formula & space group & case & theory & result & measured \\
\hline
Mn$_{6}$O$_{7}$Rb$_{2}$ & P4$_{2}$/mnm & - & PBE+U & lattice constant a 11.26 Å; lattice constant c 3.631 Å & - \\
ClLiNNb & P$\bar{6}$m2 & at 9 gigapascals & DFT-PBEsol & lattice constant a 2.978 Å; lattice constant c 12.32 Å; density 5.239 g/cm³; mean distance to the nearest neighbour 2.258 Å; shortest distance from Nb to its first shell of neighbours 2.139 Å; longest distance from Nb to its first shell of neighbours 2.534 Å & - \\
AlC$_{2}$Ta$_{3}$ & P6$_{3}$/mmc & uniaxial strain ε = -2.25% along [0001] & DFT-r2SCAN & lattice constant a 3.107 Å; lattice constant c 18.78 Å; density 12.56 g/cm³; mean distance to the nearest neighbour 2.292 Å; shortest distance from Al to its first shell of neighbours 2.804 Å; longest distance from Al to its first shell of neighbours 3.107 Å & unstrained AlC2Ta3 (P63/mmc): a = 3.09, c = 19.16 Å, density = 12.2 g/cm³ (theoretical density from lattice parameters) \\
Y2ScGaN4 & R-3m & - & DFT-r2SCAN & lattice constant a 3.310 Å; lattice constant c 31.64 Å; density 5.783 g/cm³; mean distance to the nearest neighbour 2.292 Å; shortest distance from Y to its first shell of neighbours 2.362 Å; longest distance from Y to its first shell of neighbours 2.395 Å & - \\
Ba$_{3}$Ni$_{2}$O$_{9}$W & P6$_{3}$/mmc & - & PBE+U & lattice constant a 5.729 Å; lattice constant c 14.40 Å & - \\
Al$_{8}$Cr$_{4}$Ho & I4/mmm & - & DFT-PBE & lattice constant a 8.918 Å; lattice constant c 5.051 Å & - \\
B$_{2}$Pr$_{2}$V & P4$_{2}$/mnm & - & DFT-PBE & lattice constant a 6.033 Å; lattice constant c 10.76 Å & - \\
Al$_{2}$As$_{2}$GaP & P3m1 & - & DFT-PBEsol & lattice constant a 3.961 Å; lattice constant c 9.709 Å; density 3.833 g/cm³; mean distance to the nearest neighbour 2.408 Å; shortest distance from P to its first shell of neighbours 2.365 Å; longest distance from P to its first shell of neighbours 2.403 Å & - \\